Benchmark for stannite Cu2CdSiTe4 (I-42m)

Melting point. Calculations give 698.5 K with GGA-PBEsol. Experiment gives 923 K and 657 °C, or 930 K (tetragonal, incongruent).

Density. Calculations give 5.93 g/cm³ with HSEsol, 5.74 g/cm³ with optB86b-vdW, 5.78 g/cm³ with r²SCANh, 5.8 g/cm³ with derived from the RPA on the volume (on r²SCAN's orbitals), 5.77 g/cm³ with r²SCAN, 5.901 g/cm³ with GGA-PBEsol, 6.03 g/cm³ with HSE06+D3, 5.713 g/cm³ with HSE and 5.86 g/cm³ with r²SCAN+rVV10. Measurements give 5.86 g/cm³ (stannite, 300 K, X-ray) and 5.8811 g/cm³ (tetragonal, calculated from X-ray cell).

Lattice constant a. Calculations give 6.097 Å with GGA-PBEsol, 6.165 Å with HSE and 6.148 Å with r²SCAN. In the lab it is 6.101 Å (tetragonal), 6.12 Å (tetragonal) and 6.073 Å (tetragonal).

Lattice constant c. Calculations give 11.78 Å with GGA-PBEsol, 11.91 Å with HSE and 11.85 Å with r²SCAN. Experiment gives 11.811 Å (stannite, 300 K) and 11.79 Å (tetragonal).